Simulation summary

formula & system & method & remark & standard deviation over atoms of the initial-state Zn 1s shift [eV] & lowest initial-state Zn 1s binding-energy shift (relative to their mean) [eV] & highest initial-state Zn 1s binding-energy shift (relative to their mean) [eV] \\
\hline
non-crystalline In–Ga–Zn oxide with [In]:[Ga]:[Zn] = 5:1:6 & 36 Zn atoms, melt-quench model no. 5, without defects & r²SCAN & not checked against measurements; a learned potential made the glass & 0.32 & -0.51 & 0.90 \\
non-crystalline In–Ga–Zn oxide with [In]:[Ga]:[Zn] = 3:2:1 & 12 Zn atoms, melt-quench model no. 6, without defects & r²SCAN & not checked against measurements; a learned potential made the glass & 0.24 & -0.49 & 0.31 \\